First-principles data

According to harmonic transition-state theory on r2SCAN+rVV10//rev-vdW-DF2, the reaction TaH(NH2)Cp2* → Ta(NH2)Cp2* + H* on N-terminated ε-TaN(10-11) (remark: the same calculation in rev-vdW-DF2 missed its lab check on barriers; an adsorbate's ring lies on the surface, and has nearly left its metal) has a log10 of the forward rate constant in s⁻¹ (200 °C) of 4.6, a log10 of the forward rate constant in s⁻¹ (300 °C) of 6.2 and a log10 of the forward rate constant in s⁻¹ (400 °C) of 7.4. At the PW6B95-D3(BJ)//ωB97X-D3(BJ) level, the exit-channel complex of the gas-phase WO2Cl2 + AlH(CH3)2 → WH(O)2Cl + Al(CH3)2Cl ligand exchange (singlet spin state) (remark: not checked against measurements) shows an enthalpy at 298 K relative to the separated reactants of -163.6 kJ/mol. At the r2SCAN + Landauer transport level, the Σ3 (111) symmetric tilt grain boundary about the [1-10] axis in CsCl-type NiAl, with Mg substituting for Al (solute coverage of 7.04 nm⁻²) (remark: this method missed its lab check on pure metals' clean boundaries; may not be converged) shows a specific resistance added to the clean boundary's of 0.671 fΩ m², a specific resistance of 1.37 fΩ m², a mean electron reflection probability of 59.7 % and a Landauer conductance per area of 0.4354 ×10¹⁵ S/m². At the LDA on r2SCAN+rVV10 geometries level, a vacuum-separated HfO2 (111) slab containing 6 cation planes and constructed from the non-centrosymmetric orthorhombic structure (space group Pca2_1) (P along [001], 1×2 supercell, 2 each of OH⁻ on the (+) polar surface and H⁺ on the (−) polar surface, Hf-site doping with 2 Y plus 1 O vacancy per 90 Å² supercell, Y in cation layer 1 counted from the (−) surface) (remark: not checked against measurements) shows a solution energy (taking up bixbyite Y2O3 and giving off monoclinic HfO2) of -0.682 eV per Y. At the ωB97M-V/SMD//B3LYP-D4 level, the aqueous oxidation of the Si-H bond of Si-H at a corner of a ten-atom cage cut from silicon and capped with H, as on a (111) face (a cluster model of silicon) by peracetic acid with HF (3 extra explicit H2O, preassociated etchant at 1 mol/L, concerted oxidation) (remark: this method missed its lab check) shows a Gibbs energy barrier at 25 °C (largest rise from the reactants or any minimum reached first) of 134.8 kJ/mol and a log10 of the Eyring rate per bond in s⁻¹ (25 °C, 1 mol/L of preassociated etchant) of -10.8. At the r2SCAN+rVV10 level, a surface O atom (bonded to H and 2 Ti; 1.4 Å below the adsorbate-free surface's top heavy atom) beside intact adsorbed Hf(NMe2)4 on TiO2(001) (anatase, hydroxylated, terminal OH at 4.7 nm⁻²) (surface coverage 0.78 nm⁻²) (remark: the real surface's full reconstruction is left out; at best metastable, as a reacted form is lower) shows a bond length O-H of 0.97 Å, a shortest bond length O-Ti of 2.00 Å and a longest bond length O-Ti of 2.17 Å. According to harmonic transition-state theory on optB88-vdW//rev-vdW-DF2, the surface reaction TiCl4_ad → TiCl3_ad + Cl_ad on Al-terminated Al3Ti(110) in the presence of 17.9 coadsorbed Ti per nm² (A = 1.4 nm²) (remark: the same calculation in rev-vdW-DF2 missed its lab check on clean surfaces' barriers; the surface itself rearranges; the program warned about an electronic state; it may split as it lands; may be too fast, as any rise to the separated fragments isn't counted) has a log10 of the forward rate constant in s⁻¹ (200 °C) of 12.3, a log10 of the forward rate constant in s⁻¹ (300 °C) of 12.3 and a log10 of the forward rate constant in s⁻¹ (400 °C) of 12.3. According to transition-state theory with Eckart tunneling on PBE0-D3(BJ)//ωB97X-D3(BJ), the gas-phase silylation Rh(hfac)(CO)2 + SiHCl3 → Rh(SiCl3)(CO)2 + Hhfac (Hhfac: hexafluoroacetylacetone (enol), hfac: hexafluoroacetylacetonate) (remark: not checked against measurements) has a log10 of the rate constant in cm³ molecule⁻¹ s⁻¹ (100 °C, high-pressure limit) of -26.9, a log10 of the rate constant in cm³ molecule⁻¹ s⁻¹ (200 °C, high-pressure limit) of -24.4, a log10 of the rate constant in cm³ molecule⁻¹ s⁻¹ (300 °C, high-pressure limit) of -22.7 and a log10 of the rate constant in cm³ molecule⁻¹ s⁻¹ (400 °C, high-pressure limit) of -21.5. According to PBEsol, the band of the antisymmetric Ti-N stretch of N bonded to Mo and five Ti (mixed with the N-Mo stretch of Mo bonded to Cl, N and two O; the higher in wavenumber of 2 such; one mode per cell) at the reacting site after the step MoO2Cl2 → MoO2Cl* + Cl* on bare TiN(100) (simulation cell of 1.2 nm²) (remark: not checked against measurements; the product may have lower forms) has an infrared intensity (per cell, field normal to the surface) of 0.1 km/mol. According to PBEsol on r2SCAN geometries, the Mo interstitial (Mo_i) in palladium silicide (space group P-62m) (remark: not checked against measurements; a lower, disordered structure isn't counted; it pushes an atom of Pd off its site) has a solution energy (against bulk Mo) of 2.46 eV. According to rev-vdW-DF2, the band of the O-H stretch of weakly hydrogen-bonded OH bonded to Si (the lower in wavenumber of 2 such; one mode per cell) at the reacting site after the step La-O-H* + HfCl4 → La-O-HfCl3* + HCl (earlier: LaCp3 binds at O-H and loses Cp as CpH, then H2O replaces the grafted group's Cp with OH, releasing CpH (twice)) on α-cristobalite SiO2(101) with 4.9 single silanols per nm² (1.6 nm² cell) (remark: not checked against measurements; the product may have lower forms) has an infrared intensity (per cell, field normal to the surface) of 100 km/mol. According to optB88-vdW//rev-vdW-DF2, the reaction Ru(C2H5)Cp(CO)2* → Ru(C2H5)Cp(CO)* + CO* on Ru(10-15) precovered with 11.8 H per nm² (A = 1.69 nm²) (remark: the same calculation in rev-vdW-DF2 missed its lab check on clean surfaces' barriers; the saddle has no imaginary mode on a rigid slab) has an activation barrier from the adsorbed reactant of 0.24 eV and an energy of the transition state relative to the gas-phase reactant of -1.65 eV. At the PBEsol on HSE06 geometries level, Zr substituting for Al (ZrAl) in wurtzite aluminum nitride (charge 0, spin 1/2, about Cs symmetry, nucleus: Al with 4 N at 1.87 to 1.92 Å, 3.01 Å from the atom with the most spin) (remark: the isotropic part lacks core polarization) shows an isotropic ²⁷Al hyperfine coupling a of 32.6 MHz and an axial ²⁷Al hyperfine coupling b (A∥ = a + 2b) of 0.29 MHz. At the RPBE//rev-vdW-DF2 level, the dissociation SiCl4* → SiCl3* + Cl* on the mixed Ru/Si-terminated RuSi(110) surface (CsCl structure) precovered with 3.1 PF3 per nm² (A = 0.97 nm²) (remark: DFT didn't follow the whole path; the clean surface's value is doubtful) shows an energy of the transition state less that on the clean surface, both relative to the gas of 0.87 eV. At the HSE06 on r2SCAN geometries level, BP (space group F-43m) doped with C to 1.3×10²¹ cm⁻³ (3.12% substitution of B) (periodic dopants in charge state q = 0, undoped lattice parameters from r2SCAN, w/o SOC) (remark: not checked against measurements) shows a number of free electrons per dopant of 1 and a calculated band gap of the undoped host of 1.963 eV. According to harmonic transition-state theory on rev-vdW-DF2, the reaction Rh(MeCp)(chd)* + H* → Rh(chd)* + MeCpH* on Rh(111) precovered with 10.2 H per nm² (1.57 nm² cell, MeCpH: 1-methylcyclopentadiene, chd: 1,3-cyclohexadiene) (remark: this method missed its lab check on clean surfaces' barriers; the path may rise further; the barrier may be too low, as DFT didn't follow the whole path; only an estimate, as no saddle converged; may be too fast, as any rise to the separated fragments isn't counted) has a log10 of the forward rate constant in s⁻¹ (200 °C, per site at unit coverages) of 6.2, a log10 of the forward rate constant in s⁻¹ (300 °C, per site at unit coverages) of 7.3 and a log10 of the forward rate constant in s⁻¹ (400 °C, per site at unit coverages) of 8.1. According to RPBE on rescaled r2SCAN geometries, a freestanding (110) thin film (t = 1.83 nm) of titanium aluminide (space group P4/mmm) (Miller indices of the four-atom cell, 13-layer slab, Al-terminated on both sides, 300 K, transport along [001]) (remark: not checked against measurements; functionals differ widely on its moments) has a ballistic conductance per width of 14.2 G₀/nm, a ballistic conductance per cross-sectional area of 0.594 ×10¹⁵ S/m², a ratio to the bulk's ballistic conductance per area of 0.829 and a ratio to the bulk's conductivity (at the same constant relaxation time) of 0.731. According to RPBE, hafnium carbide (space group Fm-3m) (stretched along [110], otherwise unconstrained) has a true tensile stress (at 15% tensile strain) of 42.9 GPa. According to LAK on r2SCAN geometries, an In atom (bonded to 5 O; 2.56 Å from the defect) at an O vacancy with one H 3.9 Å away (charge -1; as H on metal; the missing O was bonded to 2 In and 1 Ga; the metals nearest to the vacant site are In at 1.6 Å, In at 2.0 Å, In at 2.9 Å, In at 3.5 Å and Ga at 3.5 Å) in InGaZnO4 in a low-density amorphous state at 5.24 g/cm³ (remark: such values missed their lab check, which had only other elements; a learned potential made the glass; metals trap two of the electrons, and in HSE06 such forms are almost never as stable as charge +1) has a quadrupole coupling C_Q of ¹¹⁵In of 335 MHz. According to DD-PBE0 on HSE06 geometries, the H-F pair (H_i–F_O) in B1 magnesium oxide (charge +1, spin 1/2, about C3v symmetry, nucleus: H with 4 Mg at 1.89 to 2.00 Å, 3 O at 1.92 to 1.93 Å and 1 F at 1.98 Å, part of the defect and with the most spin) (remark: this charge is never the stable one) has an isotropic ¹H hyperfine coupling a of 1178 MHz, an axial ¹H hyperfine coupling b (A∥ = a + 2b) of 0.84 MHz and a net spin on the atom (in its Voronoi cell) of 0.525 electrons. According to optB86b-vdW, a HfS2 bilayer with antiparallel layers shifting laterally from AbC AcB to AbC BaC stacking order (biaxially strained by -2%, stacking written from the bottom layer up, anion sites capitalized) (remark: not checked against measurements; this method probably binds layers somewhat too strongly) has an interlayer binding energy of 21.61 meV/Å², a sliding barrier of 11.10 meV per unit cell and a sliding barrier per area of 1.023 meV/Å². According to r2SCAN + one-dimensional multiphonon theory with HSE06 coupling, Fe substituting for B (FeB) in cubic boron nitride (total magnetic moment 5 μB for q = 0 and 4 μB for q = -1) (remark: other routes probably dominate; such values missed their lab check badly, and real capture can be far faster) has a direct multiphonon capture cross-section at 300 K (electron capture at charge 0) of 9.2e-24 cm². According to r2SCAN-D4/SMD//B3LYP-D4, Ge–Si bond oxidation in Ge(SiH3)(OH)2-SiH3 (SiGe cluster model) by aqueous H2O2 (no further explicit waters, etchant at 1 mol/L, an alternative to the lowest path found, multistep oxidation) (remark: this method missed its lab check; ωB97M-V's barriers for Ge and SiGe are far above those from measured etch rates) has a Gibbs energy barrier at 25 °C (largest rise from the reactants or any minimum reached first) of 110.7 kJ/mol. According to optB88-vdW//rev-vdW-DF2, the reaction NiCp(NO)* → Ni(cyclo[CCHCHCHCH])(NO)* + H* on Ni-terminated δ-Ni2Si(100) (axes b < a < c) precovered with 3.8 Cl per nm² (A = 1.05 nm²) (remark: the same calculation in rev-vdW-DF2 missed its lab check on clean surfaces' barriers; the layer rearranges into a higher form than its reference, and a lower one may exist; no saddle was found on the path) has an energy of the proposed path's top relative to the gas-phase reactant of -1.04 eV and an energy of the proposed path's top less that on the clean surface, both relative to the gas of 0.62 eV. At the DD-r2SCAN level, Sr substituting for Hf (SrHf) in ferroelectric orthorhombic hafnium oxide (total magnetic moment 0 μB for q = 0 and 1 μB for q = -1) (remark: a lower electronic state was found; one charge is never the lowest (negative U); such values missed their lab check) shows a relaxation energy (charge 0, from the geometry of charge -1) of 2.25 eV, a Huang Rhys factor (charge 0, from the geometry of charge -1) of 61, an effective phonon energy (charge 0, along the 0/-1 configuration coordinate) of 34 meV and an effective phonon energy (charge -1, along the 0/-1 configuration coordinate) of 24 meV. At the LAK with a full core hole on r2SCAN geometries level, an O atom (neighbours Ga at 1.83 Å (which has 4 O), Ga at 1.85 Å (4 O), Ga at 1.85 Å (4 O)) in amorphous Ga2O3 (quenched sample no. 8, free of defects, convolved with a 1 eV broadening function, energies calibrated on the observed peak of ZnO) (remark: such values missed their lab check; a learned potential made the glass) shows an onset of the O K-edge absorption (where the cross-section reaches 0.25 Mb) of 533.52 eV, a centroid of the O K-edge absorption (over 528 to 548 eV) of 539.04 eV, a peak energy of the O K-edge absorption (1st of 2 peaks) of 535.2 eV and a peak energy of the O K-edge absorption (2nd of 2 peaks) of 537.2 eV. At the r2SCAN+rVV10 level, initially clean rutile SnO2(110) with 7.0 O atoms per nm² each replaced by 2 F atoms (cell area 1.29 nm²) (remark: a rebuilt layer, which a real surface needn't reach; sensitive to the slab's thickness) shows a number of broken back bonds in the cell of 1. According to PBEsol, Ti-alloyed polar Pca2₁ Hf0.25Zr0.75O2 with Ti on 6.25% of cation sites (σ = 0, Zr23Hf7Ti2O64 SQS (one configuration), homogeneous P reversal through P4_2/nmc) (remark: not checked against measurements) has a switching barrier of 44.9 meV per formula unit, an energy of the reversed state relative to the start, with the dopants left in place of 2.3 meV per formula unit and a spontaneous polarization (half the charge switched along c) of 54.1 μC/cm². At the RPBE level, Th diffusion along the coincidence interface of Ir(111) with Ta-terminated WC-type TaN(0001) (matched at 16:13 surface cells, rotated by 13.9°, TaN strained by 2.7% and 2.7%) (remark: the same calculation in r2SCAN missed its lab check; an idealized interface) shows a migration barrier of the pair of substitutional Th and a vacancy on Ir sites (along [-101]) of 2.43 eV and a migration barrier of the pair of substitutional Th and a vacancy on Ir sites (along [1-21]) of 2.43 eV. At the r2SCAN level, an In atom (bonded to 5 O; 2.26 Å from the defect) at an O vacancy with one H 4.1 Å away (charge +1; as H on metal; the missing O was bonded to 4 In; the metals nearest to the vacant site are In at 2.2 Å, In at 2.3 Å, In at 2.5 Å, In at 2.7 Å and Zn at 2.9 Å) in amorphous In-Zn oxide (In:Zn = 5:1) (remark: such values missed their lab check, which had only other elements; a learned potential made the glass) shows a quadrupole coupling C_Q of ¹¹⁵In of -196 MHz and a field-gradient asymmetry η of 0.25. At the r2SCAN-D4//ωB97X-D3(BJ) level, the gas-phase dissociative ionization e⁻ + CoCp(NMe3) → CoCp + NMe3⁺ + 2 e⁻ (remark: not checked against measurements) shows a thermochemical threshold energy at 0 K of 9.05 eV. At the PBE0-D3(BJ)/SMD//B3LYP-D4 with no outer waters level, the aqueous conversion of [Zr(C9H6NO)(OH)(H2O)4]²⁺ (distorted pentagonal bipyramidal, singlet, ligand bound by 1 phenolic O and 1 ring N) to [Zr(C9H7NO)(OH)2(H2O)5]²⁺ (dodecahedral, singlet, ligand bound by 1 phenolic O, protonated at ring N) (balanced by liquid water; ligand, in any protonation state: 8-hydroxyquinolinate) (remark: not checked against measurements) shows a standard Gibbs energy change at 25 °C of 23.2 kJ/mol.